DD-PBE0 on HSE06 geometries run on zinc oxide (ZnO), interstitial Zn complexed with N substituting for O, charge +2, spin 1/2, about C1 symmetry, nucleus: Zn with 4 O at 1.92 to 2.26 Å, 1 N at 2.11 Å and 5 Zn at 2.48 to 2.65 Å, part of the defect, 2.11 Å from the atom with the most spin (remark: the isotropic part lacks core polarization) finished: a_iso(⁶⁷Zn) = -20.1 MHz, b(⁶⁷Zn) (hyperfine convention A∥ = a + 2b) = -0.94 MHz
DD-PBE0 on HSE06 geometries run on monoclinic indium gallium zinc oxide (InGaZnO4) (P2/m, no. 10), N substituting for O complexed with N substituting for O, Ga and Zn ordered in rows, charge +3, spin 1/2, on the O site with 2 Ga and 2 Zn at a mean 1.99 Å and the O site with 1 Ga and 3 In at a mean 2.15 Å, about Cs symmetry, nucleus: Zn with 3 O at 1.92 to 1.94 Å, 3.22 Å from the atom with the most spin, mean of 2 alike (remark: the isotropic part lacks core polarization) finished: a_iso(⁶⁷Zn) = 3.80 MHz, b(⁶⁷Zn) (hyperfine convention A∥ = a + 2b) = 1.19 MHz